{"formula": "LaRu2As2", "sg": "I4/mmm", "case": "(101) surface, ending in As over Ru", "xc": "r2SCAN meta-GGA", "surface energy per unit area [J/m²]": 1.37}
{"formula": "Na2CuCrF7", "sg": "Pnma", "case": "(110) surface, ending in half a plane of F over F, F, 2 F, 2 F, Na4Cu2Cr2, 2 F, 2 F, F, F and 2 F", "xc": "r2SCAN+U", "surface energy per unit area [J/m²]": 0.59}
{"formula": "NiMnIn2O6 (010)", "sg": "No. 14", "case": "top layer O, then O and InO", "xc": "r2SCAN+U", "surface energy per unit area [J/m²]": 1.56}
{"formula": "TaMoC", "sg": "P4/nmm", "case": "(110) surface, ending in TaMoC over TaMoC", "xc": "r2SCAN meta-GGA", "surface energy per unit area [J/m²]": 2.24}
{"formula": "Li2Sm2Ge3 (100)", "sg": "No. 63", "case": "top layer Li2Sm2Ge3, then Li2Sm2Ge3", "xc": "r2SCAN meta-GGA", "surface energy per unit area [J/m²]": 1.33}
{"formula": "orthorhombic zinc silicon nitride (110)", "sg": "No. 33", "case": "top layer ZnN, then Zn", "xc": "r2SCAN meta-GGA", "surface energy per unit area [J/m²]": 2.74}
{"formula": "Heusler ScNi2Sn", "sg": "Fm-3m", "case": "(111) surface, ending in half a plane of Sc over Ni", "xc": "r2SCAN meta-GGA", "surface energy per unit area [J/m²]": 1.75}
{"formula": "Ni2Ga (10-10)", "sg": "No. 194", "case": "top layer NiGa, then 2 Ni", "xc": "r2SCAN meta-GGA", "surface energy per unit area [J/m²]": 2.08}